DFT results

TPSS predicts that BaSn [Cmcm] (remark: doubtful: it includes the strain energy of another functional's geometry) has an energy relative to the P63/mmc phase of -223.8 meV/atom.
GFN1-xTB (tight binding) predicts that TiO<sub>2</sub> [P6<sub>2</sub>22] (P3221 before optimization) has an energy relative to the P63/mmc phase of -11.39 meV/atom.
vdW-DF2 predicts that Cu<sub>2</sub>Ag [C2/m] (remark: doubtful: it includes the strain energy of another functional's geometry) has an energy relative to the P63/mmc phase of -92.33 meV/atom.